First-principles data

* otherwise hydrogen-saturated 2×1 germanium (001) surface, band of the antisymmetric Ge-H stretch of GeH3 bonded to Ge (4 modes per cell) at the reacting site after the step Ge2H6(g) → GeH3* + GeH3* (at the two atoms of one dimer (bare Ge and bare Ge)), cell area 2.6 nm²: r2SCAN+rVV10 (remark: the product may have lower forms) harmonic wavenumber (intensity-weighted mean) 2140 cm-1, anharmonic wavenumber (Morse estimate) 2062 cm-1, harmonic wavenumber with D in place of H 1526 cm-1
* β-Si3N4(0001) covered with NH2 (6.0 nm⁻²) and NH (6.0 nm⁻²), band of the C-N stretch of N bonded to C and Mo (mixed with the rock of CH3 bonded to C; skeletal bend at C bonded to three C and N; the lower in wavenumber of 2 such; one mode per cell) at the reacting site after the step N-H* + Mo(NtBu)2(NMe2)2 → N-Mo(NtBu)2(NMe2)* + HNMe2, cell area 1.5 nm²: r2SCAN+rVV10 (remark: such values missed their lab check in r2SCAN+rVV10; the product may have lower forms) harmonic wavenumber 1208 cm-1